DFT results

r2SCAN+rVV10 gives a top Pb atom (originally bonded to 7 F) carrying 1 Br (the surface has 1 F fewer) on (111) crystal plane of beta-phase PbF2, as a surface (1.35 nm² supercell) a Bader charge on Pb of 1.54 e, an outward displacement of the Pb atom of -0.16 Å, a shortest surface bond of the Pb atom of 2.40 Å and a number of surface atoms still bonded to the Pb atom of 6.